Ba2Pd2Au (No. 12) by r²SCAN → mean interband ε2 from 800 to 2500 nm 21
Na3Sr3BiSb2 (P-62m) by r²SCAN+rVV10 → electron density of states mass 0.21 m_e, effective density of conduction states at 300 K 2.4e+18 per cm³, distance to the next conduction band 0.19 eV, hole mass 0.51 m_e, hole density of states mass 0.76 m_e, effective density of valence states at 300 K 1.7e+19 per cm³
CaMgZn (No. 189) by r²SCAN → mean Bader basin volume (Ca) 16.0 Å³, mean Bader basin volume (Mg) 13.4 Å³, mean Bader basin volume (Zn) 43.9 Å³
ordered Ba0.1875Ca0.8125 (No. 38) by r²SCAN → volume 47 Å³/atom
SrUNbO6 (No. 163) by r²SCAN+U shifted to the HSE06 gap → refractive index at long wavelengths 2.01, electronic permittivity 4.02, refractive index at 589 nm 2.06, birefringence at long wavelengths 0.202, birefringence at 589 nm 0.224, Abbe number 28
Mg3Ga4Al7 (No. 12) by r²SCAN → volume 18 Å³/atom
Y12Cu5Bi (Immm) by r²SCAN → formation energy -0.2 eV/atom
C14H14N2 (No. 2) by r²SCAN+rVV10 → hole mass (at 3° from a) 5.6 m_e, hole mass (at 3° from the normal to the ab plane) 10 m_e